AgCuAl4 (P3m1) / PET-OMAD-S (machine-learned potential) (remark: without LO-TO splitting) / highest Γ-point phonon frequency: 312 1/cm
Cs₂ZnCl₃F₂ (Amm2) / HSE03 (remark: doubtful: the cell and its end members may not have kept one structure) / ΔE_mix vs. P4/mmm Cs₂ZnF₅ and P4/mmm Cs₂ZnCl₅: -19.34 meV/atom
ordered Mg₀.₆Hg₀.₄S₀.₂Se₀.₈ (R3m) / BEEF-vdW (remark: doubtful: the gap is so narrow that the bands may be inverted) / m_e*: 0.06 m₀
Ti3Mo3PtAl (R3) / LDA / enthalpy of formation: -0.42 eV atom⁻¹
Ba2Rh2Ga (R-3m) / PBEsol / volume: 31.7 Å^3/atom
Ni₃Se₄O₂ (R3) / LDA / volume: 15.7 Å^3/atom
ScInN2 (R-3m), +2.4% biaxial strain in the (0001) plane / r²SCAN / strain energy per atom: 18.32 meV/atom / mean in-plane stress σ_∥ (positive = tensile): 10.02 GPa
Sc-Rh-Pt compound ScRhPt₂ (P4/mmm), +1% uniaxial strain along [100] / OFR2 / N(E) within ~0.2 eV of E_F: 0.832 states/eV per atom / mean Fermi velocity ⟨v_F⟩: 4.265 10⁵ m/s / strain energy per atom: 1.030 meV/atom / longitudinal stress in uniaxial tension (+) or compression (−): 2.172 GPa
GaN (R3m), +1.6% biaxial strain in the (0001) plane / Tersoff (force field) / strain energy per atom: 7.502 meV/atom / mean in-plane stress σ_∥ (positive = tensile): 6.440 GPa
rutile-type magnesium dihydride, at 4.5 GPa / r²SCAN / computed electronic band gap: 4.41 eV
ordered Al₀.₇₅In₀.₂₅As₀.₂₅Sb₀.₇₅ (Cm) / PBEsol / bulk modulus B_0: 55 GPa
Pt-Ni-Cu-Al compound Pt₂NiCuAl₂ (R3m), +6.75% shear strain between [1-100] and [11-20] / LDA / N(E) within ~0.2 eV of E_F: 0.505 states/eV per atom
Ta-Fe-Pt-Pd compound TaFePtPd (I4̄m2), +1% biaxial strain in the (001) plane / MS1 / N(E) within ~0.2 eV of E_F: 0.477 states/eV per atom / mean Fermi velocity ⟨v_F⟩: 3.983 10⁵ m/s / near-E_F spin polarization: -32.28 % / maximum site-projected spin moment: 2.234 μ_B / strain energy per atom: 2.868 meV/atom / mean in-plane stress σ_∥ (positive = tensile): 3.164 GPa
ScCoIr2B2 (Cccm) / PBEsol (remark: doubtful: the cell and its end members may not have kept one structure) / ΔE_mix vs. P6/mmm ScIr₃B₂ and P6/mmm ScCo₃B₂: -4.216 meV/atom
scandium vanadium zinc nitride (Sc₂VZnN) (P4/mmm) / PET-OMat-S (machine-learned potential) (remark: without LO-TO splitting) / highest Γ-point phonon frequency: 628 1/cm
MgZnO2 (I41/amd), at 5 GPa / HSE06+BSE / refractive index at 589 nm including excitonic effects: 1.958